First-principles data

Formula	Space group	System	measured	Theory	Remark	Result
Na9ScMo6O24	R-3	(11-20) surface	-	r2SCAN meta-GGA	perhaps lowered by a distortion	surface energy 0.40 J/m²
monoclinic SrLaMgTaO6	P21, #4	(011) face	-	r2SCAN meta-GGA	-	surface energy 1.45 J/m²
tetragonal AgAlGeSe4	I-4, #82	-	AgAlGeSe4 (phase not stated): band gap 2.02 eV	HSE06 hybrid DFT	-	computed band gap 2.46 eV
Ta3W	Immm	-	-	Ziman's formula (on r2SCAN's electron-phonon coupling, with PBEsol's spin-orbit correction)	-	rise of the phonon-limited resistivity with temperature at 300 K in r2SCAN, with any correction for spin-orbit coupling 0.355 % per K
orthorhombic mercury zinc sulfide (Hg2ZnS3)	Cmc21, #36	-	-	r2SCAN, from the elastic constants	-	longitudinal sound speed of a polycrystal 3.72 km/s; shear sound speed of a polycrystal 1.75 km/s; Debye temperature from the elastic constants 203 K
tetragonal gallium aluminum antimonide (GaAl4Sb5)	I-4, #82	temperature: 300	-	r2SCAN meta-GGA	-	lattice thermal conductivity in its best direction at 300 K by the Boltzmann equation in r2SCAN 40.77 W/(m K); mean lattice thermal conductivity with one isotope of each element at 300 K by the Boltzmann equation in r2SCAN 41.15 W/(m K); share of the heat-carrying phonons' scattering that is by four-phonon collisions at 300 K by the Boltzmann equation in r2SCAN 14.3 %; free path beyond which half of the heat is carried at 300 K by the Boltzmann equation in r2SCAN 787.9 nm; lattice thermal conductivity along a at 300 K by the Boltzmann equation in r2SCAN 40.77 W/(m K); lattice thermal conductivity along b at 300 K by the Boltzmann equation in r2SCAN 40.77 W/(m K)
trigonal La3Ga5GeO14	P3, #143	-	-	r2SCAN meta-GGA	-	largest coupling of a longitudinal thickness vibration 0.6 %; largest longitudinal piezoelectric strain coefficient 5.5 pC/N; largest longitudinal piezoelectric stress coefficient 0.46 C/m²; largest transverse coefficient e31,f of a clamped film 0.73 C/m²; largest longitudinal piezoelectric voltage coefficient 33.0 mV m/N; largest harvesting figure e31,f²/ε 3.3 GPa
rhombohedral gallium vanadium oxide (Ga3VO7)	R3m, #160	-	-	r2SCAN meta-GGA	-	lattice thermal conductivity along a at 300 K by the Boltzmann equation in r2SCAN 4.24 W/(m K); lattice thermal conductivity along b at 300 K by the Boltzmann equation in r2SCAN 4.24 W/(m K); lattice thermal conductivity along c at 300 K by the Boltzmann equation in r2SCAN 3.92 W/(m K); free path beyond which half of the heat is carried at 300 K by the Boltzmann equation in r2SCAN 22.1 nm; mean lattice thermal conductivity with one isotope of each element at 300 K by the Boltzmann equation in r2SCAN 4.15 W/(m K); share of the heat-carrying phonons' scattering that is by four-phonon collisions at 300 K by the Boltzmann equation in r2SCAN 30.0 %
hexagonal mercury phosphide (HgP2)	P63/mmc, #194	-	-	HSE06 hybrid DFT	-	computed least direct gap 0.58 eV
orthorhombic gadolinium tungsten oxide (Gd2WO6)	P212121, #19	-	-	r2SCAN+U	the magnetic order is undecided	largest atomic moment 6.87 μB; magnetisation 0.00 T; lead of parallel spins over the best other order -1 meV per magnetic atom
tetragonal strontium copper arsenide (SrCu2As2)	I4/mmm, #139	-	-	r2SCAN+rVV10	-	density 6.47 g/cm³; energy above competing phases 14 meV/atom; cohesive energy 3.87 eV/atom; states at Fermi level 0.35 per eV per atom
monoclinic BaHf(PO4)2	C2/m, #12	(001) face	-	r2SCAN meta-GGA	-	surface energy 0.74 J/m²
monoclinic Co(VO)2(PO4)2	P21/c, #14	-	-	r2SCAN+U, with HSE06's ε∞	-	static permittivity 8.9
orthorhombic barium palladium sulfide (BaPdS2)	Cmcm, #63	-	-	Boltzmann equation in r2SCAN	-	share of the lattice thermal conductivity that is tunnelling between modes at 300 K by the Boltzmann equation in r2SCAN 6.84 %; ratio of the best direction's lattice thermal conductivity to the worst's at 300 K by the Boltzmann equation in r2SCAN 1.84; lattice thermal conductivity in its worst direction at 300 K by the Boltzmann equation in r2SCAN 1.26 W/(m K); mean width of the phonons, as a share of their frequency, at 300 K by the Boltzmann equation in r2SCAN 3.05 %; mean lattice thermal conductivity in r2SCAN at 300 K 1.6 W/(m K)
CaCuSb	P63/mmc	(0001) surface	-	r2SCAN meta-GGA	-	surface energy 0.91 J/m²
cubic ytterbium fluoride (YbF2)	Fm-3m, #225	-	-	r2SCAN meta-GGA	-	net moment 0.00 μB per atom